Calculated properties

Au$_{2}$SnF$_{8}$ (P$\bar{1}$) was studied in r²SCAN+rVV10, where its formation energy equals -1.76 eV per atom.